{"compound": "diamond-cubic Ge", "space_group": "Fd-3m", "system": "interstitial C, charge +1, 1 unpaired electron", "method": "r²SCAN", "remark": "rough, as its electronic state depends on the k-points", "distance from C to Ge (the nearest Ge) [Å]": 1.86, "stretching force constant between C and Ge (the nearest Ge) [eV/Å²]": 18.0, "distance from C to Ge (the 2nd to 3rd nearest Ge) [Å]": 1.96, "stretching force constant between C and Ge (the 2nd to 3rd nearest Ge) [eV/Å²]": 11.0}
{"compound": "amorphous 2:1:2 indium-gallium-zinc oxide", "system": "hydroxyl's O at interstitial H (charge +1)", "method": "HSE06 ΔSCF on r²SCAN geometries", "remark": "a learned potential made the glass; some sites aren't minima in HSE06; some sites include a lasting rearrangement of the glass", "scatter (1σ) of the core-level O 1s binding-energy shift (over 14 sites) [eV]": 0.44}
{"compound": "bare RuO2(110)", "system": "surface O atom (bonded to 3 Ru; 3.2 Å below the surface's top heavy atom; one of 6 alike)", "method": "r²SCAN on r²SCAN+rVV10 geometries", "Bader charge of O (ground state) [e]": -0.81, "Bader charge of O (with the core hole, counting its charge) [e]": -0.61}
{"compound": "zinc-blende Si0.5Ge0.5", "space_group": "No. 216", "system": "Ge interstitial (Ge(i)), an ordered alloy, charge +1, spin 1/2, about Cs symmetry, nucleus: Si with 4 Ge at 2.42 to 2.44 Å, 2.84 Å from the atom with the most spin", "method": "HSE", "remark": "this charge is never the stable one", "net spin on the atom (in its Voronoi cell) [electrons]": 0.011, "net s spin on the atom (in its PAW sphere) [electrons]": 0.006, "net p spin on the atom (in its PAW sphere) [electrons]": -0.002, "net d spin on the atom (in its PAW sphere) [electrons]": 0.002}
{"compound": "gaseous WCl5(NH2)", "system": "name: amidopentachlorotungsten", "method": "B2GP-PLYP-D3(BJ)//ωB97X-D3(BJ)", "remark": "not checked against measurements; an electronic state is unsure", "vertical electron affinity [eV]": 3.29}
{"compound": "amorphous 1:4:1 indium-gallium-zinc oxide", "system": "O atom (bonded to 3 Ga; 2.61 Å from the defect) at interstitial H (charge -1; as H on metal; nearest metals Ga at 1.6 Å, Ga at 1.7 Å, Ga at 2.9 Å, Ga at 3.1 Å and Ga at 3.2 Å)", "method": "HSE06 on r²SCAN geometries", "remark": "such values missed their lab check; a learned potential made the glass; usually not the lowest form at this charge", "quadrupole coupling C_Q of ¹⁷O [MHz]": 5.12}
{"compound": "surface reaction COOH_ads → COH_ads + O_ads on single-crystal Ir(111)", "method": "optB88-vdW//rev-vdW-DF2", "remark": "not checked against measurements", "reaction energy (each species adsorbed separately) [eV]": 0.25}
{"compound": "clean TiN(100) surface with an adsorbed Rh_3 cluster", "system": "most stable cluster geometry obtained, surface reaction not included", "method": "RPBE", "remark": "the same calculation in r2SCAN+rVV10 missed its lab check", "binding energy per atom against isolated adatoms (positive if bound) [eV]": 0.39, "energy to detach one atom as an isolated adatom [eV]": 0.66, "energy per atom relative to the bulk metal [eV]": 1.38, "binding energy per atom against free atoms (positive if bound) [eV]": 3.61}
{"compound": "Al", "space_group": "No. 225", "system": "[100] tensile deformation with full transverse and shear relaxation", "method": "r²SCAN", "remark": "past the first instability in r2SCAN", "true tensile stress (at 35% tensile strain) [GPa]": 15.2, "true tensile stress (at 37.5% tensile strain) [GPa]": 14.9}
{"compound": "[As(HPO4)(OH)4]⁻ dissolved in water", "system": "trigonal bipyramidal, singlet, ligand bound by 1 phosphoryl O, protonated at phosphoryl O; ligand, in any protonation state: phosphate", "method": "B3LYP-D4/C-PCM with no outer waters", "O-H bond length of the most positive H [Å]": 0.972, "zero-point energy [kJ/mol]": 222.6, "coordination number of As": 5}
{"compound": "amorphous Al2O3 with 7.2 OH nm⁻² after the reaction O-H* + WCl5 → O-WCl4* + HCl", "system": "reaction WCl4* + H2 → WHCl3* + HCl, 1.11 nm² supercell", "method": "r²SCAN+rVV10", "remark": "one patch of a glass that a learned potential made; the precursor's own reaction is doubtful; the slab has a lower form", "Bader charge of the reacting W atom at the transition state [e]": 2.34, "Bader charge of the reacting Cl atom at the transition state [e]": -0.58}
{"compound": "perovskite-structured SrTiO3", "system": "(001) film at +0.5% biaxial strain, space group Ima2, pseudocubic axes a ≤ b", "method": "PBEsol on r²SCAN+rVV10 geometries", "remark": "not checked against measurements; its symmetry isn't settled", "mean Born effective charge of Sr along a [e]": 2.56, "mean Born effective charge of Sr along b [e]": 2.56, "mean Born effective charge of Sr along c [e]": 2.53, "mean Born effective charge of Ti along a [e]": 6.91, "mean Born effective charge of Ti along b [e]": 6.91, "mean Born effective charge of Ti along c [e]": 7.23}
{"compound": "In–Te pair (neutral atoms, isolated)", "system": "spin-polarized (unrestricted), lowest state found", "method": "scalar-relativistic r²SCAN", "expectation value of S² (0.35 Å apart)": 0.76, "expectation value of S² (0.4 Å apart)": 0.76, "expectation value of S² (0.45 Å apart)": 0.75, "expectation value of S² (0.5 Å apart)": 0.75, "expectation value of S² (0.6 Å apart)": 3.76, "expectation value of S² (0.7 Å apart)": 3.76}
{"compound": "amorphous InGaZnO4 of low density (5.24 g/cm³)", "system": "O atom (bonded to 2 In and 1 Zn at 2.00 to 2.18 Å), defect-free, quenched sample 2", "method": "HSE06 on r²SCAN geometries", "remark": "such values missed their lab check; a learned potential made the glass", "quadrupole coupling C_Q of ¹⁷O [MHz]": 6.01}
{"compound": "H_i near the o-Hf0.5Zr0.5O2(100)/a-SiO2 interface", "system": "0.9 Å into the amorphous SiO2 from interface 1, bonded to 1 O at charge +1, bonded to 1 Si at charge -1, Fermi level at the VBM of orthorhombic Hf0.5Zr0.5O2, against H2 molecules", "method": "HISS", "remark": "one site in one model; not checked against measurements", "formation energy (charge +1) [eV]": -4.46, "formation energy (charge -1) [eV]": 5.01}
{"compound": "monoclinic Hf0.5Zr0.5O2 (P21/c) alloyed with Si at 6.25% of the metal sites", "system": "in-plane lattice fixed to the polar phase's (111) plane at -3% biaxial strain, most stable orientation of this phase, one Hf15Zr15Si2O64 special quasirandom structure", "method": "r²SCAN+rVV10", "remark": "the monoclinic phase is strongly distorted", "volume per cation site [Å³]": 33.89, "mean in-plane stress (positive if tensile) [GPa]": -4.1}